Calculated properties

## TmHS (P-6m2)
r²SCAN results
remark: 4f moments left out
net magnetic moment: 0.00 μB/atom

## Ca<sub>2</sub>Tc<sub>6</sub>Zn<sub>7</sub> (P31m)
r²SCAN results
net magnetic moment: 0.00 μB/atom

## K<sub>6</sub>PdH<sub>2</sub> (P-3m1)
r2SCAN+rVV10 results
remark: the magnetic order is undecided
net magnetic moment: 0.06 μB/atom

## LiInGaGeSb (R3m)
r2SCAN+rVV10 results
net magnetic moment: 0.00 μB/atom

## RePt<sub>2</sub> (P6<sub>3</sub>/mmc)
r²SCAN results
net magnetic moment: 0.00 μB/atom

## GdRu<sub>2</sub>Sb (Fm-3m)
r²SCAN results
remark: the magnetic order is undecided
net magnetic moment: 0.00 μB/atom

## BiSn<sub>4</sub>PTe<sub>4</sub> (I4/m)
r²SCAN results
net magnetic moment: 0.00 μB/atom

## VRu (Pmma)
r²SCAN results
net magnetic moment: 0.00 μB/atom

## Ba<sub>2</sub>OI<sub>2</sub> (Ibam)
r2SCAN+rVV10 results
net magnetic moment: 0.00 μB/atom

## Y2AlTeSeBr5 (C2)
r²SCAN results
net magnetic moment: 0.00 μB/atom

## Hf<sub>3</sub>Ni<sub>3</sub>AlGeAs (C222<sub>1</sub>)
r²SCAN results
net magnetic moment: 0.00 μB/atom

## Na<sub>4</sub>Sn<sub>2</sub>P<sub>2</sub>Cl<sub>3</sub> (R-3m)
r²SCAN results
net magnetic moment: 0.00 μB/atom

## Tl<sub>2</sub>BaSnTe<sub>4</sub> (Ama2)
r2SCAN+rVV10 results
net magnetic moment: 0.00 μB/atom

## RuIrBe2GaGe (P4mm)
r²SCAN results
net magnetic moment: 0.00 μB/atom

## BaSr<sub>2</sub>Hf<sub>6</sub>N<sub>9</sub> (P6<sub>3</sub>/mmc)
r²SCAN results
net magnetic moment: 0.00 μB/atom

## PdSnSe<sub>4</sub> (P2/c)
HSE06+D3 results
net magnetic moment: 0.00 μB/atom